- RbHg2ScTe4 [I222]: DFT-PBEsol hole conductivity effective mass (directional harmonic mean) 1.175 mₑ, G_VRH 5.85 GPa, polycrystalline Young's modulus (Hill) 15.41 GPa, polycrystalline Poisson's ratio ν (Hill average) 0.317, isotropic aggregate VP 1.933 km s⁻¹
- As2CdNa4 [R-3m, rhombohedral], +2.4% (0001) biaxial strain: optB88-vdW hole conductivity effective mass (directional harmonic mean) 0.629 mₑ, strain-induced change in total energy 5.212 meV/atom, direction-averaged in-plane stress σip (positive for tension) 1.144 GPa